{"compound": "Mg5AgIn2", "space_group": "Imm2", "method": "r2SCAN meta-GGA", "ratio of absorption cross-section to particle volume for a small sphere suspended in water at wavelengths of 400 to 700 nm [μm²/μm³]": 7.0, "ratio of absorption cross-section to particle volume for a small sphere suspended in water at wavelengths of 700 to 1350 nm [μm²/μm³]": 1.8}
{"compound": "Y6Te5S", "space_group": "C2/m", "method": "r2SCAN+rVV10", "ratio of absorption cross-section to particle volume for a small sphere suspended in water at wavelengths of 400 to 700 nm [μm²/μm³]": 21, "ratio of absorption cross-section to particle volume for a small sphere suspended in water at wavelengths of 700 to 1350 nm [μm²/μm³]": 7.6}
{"compound": "Mg2NbGa4", "space_group": "I4/mmm", "method": "r2SCAN meta-GGA", "ratio of absorption cross-section to particle volume for a small sphere suspended in water at wavelengths of 400 to 700 nm [μm²/μm³]": 11, "ratio of absorption cross-section to particle volume for a small sphere suspended in water at wavelengths of 700 to 1350 nm [μm²/μm³]": 7.6}
{"compound": "Sc2CoGaC", "space_group": "P4/mmm", "method": "r2SCAN meta-GGA", "ratio of absorption cross-section to particle volume for a small sphere suspended in water at wavelengths of 400 to 700 nm [μm²/μm³]": 16, "ratio of absorption cross-section to particle volume for a small sphere suspended in water at wavelengths of 700 to 1350 nm [μm²/μm³]": 5.4}
{"compound": "MoRh4Pt3", "space_group": "I4/mmm", "method": "r2SCAN meta-GGA", "ratio of absorption cross-section to particle volume for a small sphere suspended in water at wavelengths of 400 to 700 nm [μm²/μm³]": 7.6, "ratio of absorption cross-section to particle volume for a small sphere suspended in water at wavelengths of 700 to 1350 nm [μm²/μm³]": 1.8}
{"compound": "La8RuAl2", "space_group": "C2/m", "method": "r2SCAN meta-GGA", "ratio of absorption cross-section to particle volume for a small sphere suspended in water at wavelengths of 400 to 700 nm [μm²/μm³]": 13, "ratio of absorption cross-section to particle volume for a small sphere suspended in water at wavelengths of 700 to 1350 nm [μm²/μm³]": 4.1}
{"compound": "Ni7Ge", "space_group": "P-6m2", "method": "r2SCAN meta-GGA", "ratio of absorption cross-section to particle volume for a small sphere suspended in water at wavelengths of 400 to 700 nm [μm²/μm³]": 16, "ratio of absorption cross-section to particle volume for a small sphere suspended in water at wavelengths of 700 to 1350 nm [μm²/μm³]": 3.9}
{"compound": "BaAu6Sn4", "space_group": "P-6", "method": "r2SCAN meta-GGA", "ratio of absorption cross-section to particle volume for a small sphere suspended in water at wavelengths of 400 to 700 nm [μm²/μm³]": 18, "ratio of absorption cross-section to particle volume for a small sphere suspended in water at wavelengths of 700 to 1350 nm [μm²/μm³]": 3.3}
{"compound": "Sc5Zn4Ga", "space_group": "P4/mmm", "method": "r2SCAN meta-GGA", "ratio of absorption cross-section to particle volume for a small sphere suspended in water at wavelengths of 400 to 700 nm [μm²/μm³]": 16, "ratio of absorption cross-section to particle volume for a small sphere suspended in water at wavelengths of 700 to 1350 nm [μm²/μm³]": 4.6}
{"compound": "Y3Pt4Ga2", "space_group": "C2/m", "method": "r2SCAN meta-GGA", "ratio of absorption cross-section to particle volume for a small sphere suspended in water at wavelengths of 400 to 700 nm [μm²/μm³]": 20, "ratio of absorption cross-section to particle volume for a small sphere suspended in water at wavelengths of 700 to 1350 nm [μm²/μm³]": 5.4}
{"compound": "ordered YTa0.5Nb0.5Ge", "space_group": "P-4m2", "method": "r2SCAN meta-GGA", "ratio of absorption cross-section to particle volume for a small sphere suspended in water at wavelengths of 400 to 700 nm [μm²/μm³]": 12, "ratio of absorption cross-section to particle volume for a small sphere suspended in water at wavelengths of 700 to 1350 nm [μm²/μm³]": 5.1}
{"compound": "Ba5LaO6", "space_group": "C2/m", "method": "r2SCAN meta-GGA", "ratio of absorption cross-section to particle volume for a small sphere suspended in water at wavelengths of 400 to 700 nm [μm²/μm³]": 1.2, "ratio of absorption cross-section to particle volume for a small sphere suspended in water at wavelengths of 700 to 1350 nm [μm²/μm³]": 28}
{"compound": "SmPdTl", "space_group": "P-62m", "method": "r2SCAN meta-GGA", "ratio of absorption cross-section to particle volume for a small sphere suspended in water at wavelengths of 400 to 700 nm [μm²/μm³]": 14, "ratio of absorption cross-section to particle volume for a small sphere suspended in water at wavelengths of 700 to 1350 nm [μm²/μm³]": 5.9}
{"compound": "WMo2", "space_group": "I4/mmm", "method": "r2SCAN meta-GGA", "ratio of absorption cross-section to particle volume for a small sphere suspended in water at wavelengths of 400 to 700 nm [μm²/μm³]": 9.1, "ratio of absorption cross-section to particle volume for a small sphere suspended in water at wavelengths of 700 to 1350 nm [μm²/μm³]": 4.9}
{"compound": "Mg2Zn3Ga8", "space_group": "C2/m", "method": "r2SCAN meta-GGA", "ratio of absorption cross-section to particle volume for a small sphere suspended in water at wavelengths of 400 to 700 nm [μm²/μm³]": 7.0, "ratio of absorption cross-section to particle volume for a small sphere suspended in water at wavelengths of 700 to 1350 nm [μm²/μm³]": 2.4}
{"compound": "Ca2Ni2Ga", "space_group": "C2/c", "method": "r2SCAN meta-GGA", "ratio of absorption cross-section to particle volume for a small sphere suspended in water at wavelengths of 400 to 700 nm [μm²/μm³]": 22, "ratio of absorption cross-section to particle volume for a small sphere suspended in water at wavelengths of 700 to 1350 nm [μm²/μm³]": 4.9}
{"compound": "RuIn4", "space_group": "Im-3m", "method": "r2SCAN meta-GGA", "ratio of absorption cross-section to particle volume for a small sphere suspended in water at wavelengths of 400 to 700 nm [μm²/μm³]": 11, "ratio of absorption cross-section to particle volume for a small sphere suspended in water at wavelengths of 700 to 1350 nm [μm²/μm³]": 9.4}
{"compound": "Y3RhIn5", "space_group": "P-62m", "method": "r2SCAN meta-GGA", "ratio of absorption cross-section to particle volume for a small sphere suspended in water at wavelengths of 400 to 700 nm [μm²/μm³]": 13, "ratio of absorption cross-section to particle volume for a small sphere suspended in water at wavelengths of 700 to 1350 nm [μm²/μm³]": 5.5}
{"compound": "Ac2Ni2I", "space_group": "P-6m2", "method": "r2SCAN+rVV10", "ratio of absorption cross-section to particle volume for a small sphere suspended in water at wavelengths of 400 to 700 nm [μm²/μm³]": 20, "ratio of absorption cross-section to particle volume for a small sphere suspended in water at wavelengths of 700 to 1350 nm [μm²/μm³]": 5.2}
{"compound": "LaAgAl2Si", "space_group": "Imm2", "method": "r2SCAN meta-GGA", "ratio of absorption cross-section to particle volume for a small sphere suspended in water at wavelengths of 400 to 700 nm [μm²/μm³]": 12, "ratio of absorption cross-section to particle volume for a small sphere suspended in water at wavelengths of 700 to 1350 nm [μm²/μm³]": 5.1}
{"compound": "Sr2CuAu3As4", "space_group": "P-4m2", "method": "r2SCAN meta-GGA", "ratio of absorption cross-section to particle volume for a small sphere suspended in water at wavelengths of 400 to 700 nm [μm²/μm³]": 16, "ratio of absorption cross-section to particle volume for a small sphere suspended in water at wavelengths of 700 to 1350 nm [μm²/μm³]": 8.5}
{"compound": "La4BiSe3", "space_group": "I4/mmm", "method": "r2SCAN+rVV10", "ratio of absorption cross-section to particle volume for a small sphere suspended in water at wavelengths of 400 to 700 nm [μm²/μm³]": 15, "ratio of absorption cross-section to particle volume for a small sphere suspended in water at wavelengths of 700 to 1350 nm [μm²/μm³]": 23}
{"compound": "MgZrPd2Bi2", "space_group": "I-42d", "method": "r2SCAN meta-GGA", "ratio of absorption cross-section to particle volume for a small sphere suspended in water at wavelengths of 400 to 700 nm [μm²/μm³]": 9.5, "ratio of absorption cross-section to particle volume for a small sphere suspended in water at wavelengths of 700 to 1350 nm [μm²/μm³]": 2.6}
{"compound": "LaAu2Zn3", "space_group": "P6/mmm", "method": "r2SCAN meta-GGA", "ratio of absorption cross-section to particle volume for a small sphere suspended in water at wavelengths of 400 to 700 nm [μm²/μm³]": 26, "ratio of absorption cross-section to particle volume for a small sphere suspended in water at wavelengths of 700 to 1350 nm [μm²/μm³]": 4.5}